Computed values

Compound & Symmetry & Functional & QTAIM atomic charge q(H) [e] \\
\hline
NaGdRhH$_6$ & F$\bar{4}$3m & r2SCAN meta-GGA & -0.43 \\
Rb$_2$KAgH$_5$ & I4/mcm & r2SCAN meta-GGA & -0.48 \\
KTcCuH$_9$ & Amm2 & r2SCAN meta-GGA & -0.25 \\
Li2CoH7 & Fmm2 & r2SCAN meta-GGA & -0.29 \\
KNa2AuH5 & I4/mcm & r2SCAN meta-GGA & -0.38 \\